First-principles data

Formula & Symmetry & Theory & C$_{44}$ [GPa] & Poisson's ratio (Hill) & Longitudinal acoustic velocity (polycrystalline average) [km/s] & Transverse wave speed c$_{T}$ in a polycrystalline solid [km/s] & θ$_{D}$ from the mean sound velocity [K] \\
\hline
ordered Sc$_{0.625}$In$_{0.375}$N & R-3m & PET-MAD-S 1.6 (machine-learned potential) & 102.5 & 0.233 & 7.738 & 4.564 & 662.3 \\